First-principles data

| crystal | symmetry | case | theory | remark | result |
|---|---|---|---|---|---|
| AgGaTeSe | I212121 | hole transport | r2SCAN + spin-orbit coupling | The undoped crystal's own electrons and holes change the coefficient by 10 μV/K or more up to 10¹⁸ per cm³ at 900 K, and the second set's often at heavier doping and lower temperature too. Those values hang on the gap, and on giving electrons and holes the same relaxation time. r2SCAN usually makes a gap too narrow. HSE06 gives these bands a gap of 1.18 eV | Seebeck coefficient α for a doping density of 1e+18/cm³ at 600 K 572 uV/K; Seebeck coefficient α for a doping density of 1e+19/cm³ at 600 K 379 uV/K; Seebeck coefficient α for a doping density of 1e+20/cm³ at 600 K 207 uV/K; Seebeck coefficient α for a doping density of 1e+21/cm³ at 600 K 87 uV/K |
| IrSb3S6 | P21/m | evaluated at temperature T = 300 K | r2SCAN+rVV10 | - | cubic anharmonic force as a percentage of the harmonic force at classical thermal displacements 16; percent of heat-carrying phonon scattering due to four-phonon processes 10; coherence contribution to lattice thermal conductivity in percent 7 |